First-principles data

crystal & space group & case & method & remark & isotropic ¹⁴N hyperfine coupling a [MHz] & axial ¹⁴N hyperfine coupling b (A∥ = a + 2b) [MHz] \\
\hline
h-BN & P6$_3$/mmc & Be at the B position neighboring a N vacancy (BeB–VN), at the measured lattice, charge -1, spin 1/2, about C2v symmetry, nucleus: N with 3 B at 1.46 to 1.52 Å, 1.52 Å from the atom with the most spin, mean of 2 alike & r2SCAN on HSE06 geometries & in a test radical the isotropic part was over 25% off the all-electron value & -1.49 & 0.51 \\